GGA-PBEsol gives Ag5CuAs2S8 (space group C2, #5) an enthalpy of mixing ΔH_mix from the I-42m end members Cu3AsS4 and Ag3AsS4 of 1.523 meV per atom.